Simulation summary

Compound & Space group & System & Method & Remark & Substitutional energy [eV] \\
\hline
Rb2AcLaS4 & P2/m & substitutional I impurity at the S site (I_S) (next to 2 Ac, 1 La and 3 Rb), 1-in-16 replacement & HSE06 hybrid DFT & doubtful: it includes the strain energy of another functional's geometry & 2.0 \\
PdCuZn2 & P4/mmm & In substituting for Pd, 1 in 8 & DFT (PBEsol) & doubtful & 1.8 \\
La4Ti3O12 & R-3 & substitutional P impurity at the O site (P_O) (4-fold site), 1-in-24 replacement & DFT (PBEsol) & - & 6.7 \\
CaLa3Bi4 & Pm-3m & substitutional Sr impurity at the La site (Sr_La), 1-in-12 replacement & SOGGA & doubtful: it includes the strain energy of another functional's geometry & 1.0 \\
CdHg$_{2}$Zn$_{3}$S$_{6}$ & #156 & B atom occupying a Zn lattice site (site 2 of 3), 1/9 substitution & PET-OMat-S (machine-learned potential) & - & 2.8 \\
La4AgZn3 & P4/mmm & Mg substituting for Ag, 1 in 4 & HSE06 hybrid DFT & - & 0.4 \\
ordered CdS0.5Se0.5 & P-4m2 & substitutional Te impurity at the Se site (Te_Se), 1-in-8 replacement & DFT (PBEsol) & - & 0.5 \\
Zr2V3Cr & R-3m & Ti substituting for V, 1 in 12 & r2SCAN+SOC & - & 0.3 \\
TiRh3 & Pm-3m & substitutional Cr impurity at the Ti site (Cr_Ti), 1-in-8 replacement & BEEF-vdW & - & 2.0 \\
Cd2ZnSeTe2 & Cm & As substituting for Se, 1 in 6 & SCAN+rVV10 & doubtful: it includes the strain energy of another functional's geometry & 1.9 \\
Ti3TaAl4 & P4/mmm & substitutional Si impurity at the Al site (Si_Al) (next to 4 Al and 8 Ti), 1-in-16 replacement & DFT (PBEsol) & - & -0.6 \\
LiRaAgAs2 & I-4m2 & S substituting for As, 1 in 10 & DFT (PBEsol) & - & -1.1 \\
CsCl-type RhIn & Pm-3m & substitutional Sn impurity at the In site (Sn_In), 1-in-16 replacement & r2SCAN+SOC & - & 0.4 \\
AgGaSTe & I212121 & Bi substituting for Te, 1 in 8 & r2SCAN meta-GGA & - & 1.5 \\
BaSrPtO3 & C2/m & substitutional Se impurity at the O site (Se_O) (site 2 of 3), 1-in-18 replacement & DFT (PBEsol) & - & 2.7 \\
cubic lithium iodide & - & substitutional Se impurity at the I site (Se_I), 1-in-27 replacement & r2SCAN meta-GGA & - & 2.2 \\